## TiAlN₂ in I4₁/amd, #141, Bᵢ migration, on the way B takes a site of N and pushes that atom out, at the highest saddle for diffusion within the (001) plane, B next to 1 N
DFT-r2SCAN results
closest B-N contact: 1.36 Å
separation of the boron atom from the closest ideal B-neighboring nitrogen lattice site: 0.93 Å
B jump distance: 0.98 Å